Al3Hf (I4/mmm) (D022 structure) was studied in r2SCAN meta-GGA (remark: not checked against measurements), where its area-normalized bulk ballistic conductance G_bal/A along [1-1-1] at 300 K equals 0.485 ×10¹⁵ S/m².